Simulation summary

compound; space group; system; theory; volume [Å³ per atom]
In7P5As2; Imm2; ordered, space group Imm2, 48% unlike pairs; PET-OMat-S (machine-learned potential); 27.3
IrCo2Si6; P-3m1; -; SevenNet-0 (machine-learned potential); 13.8
WMoC; R3m; -; DFT-r2SCAN; 12.4
CdAl2Se2Te2; C2; biaxial ε_∥ = -3%, (001) plane; SevenNet-0 (machine-learned potential); 28.8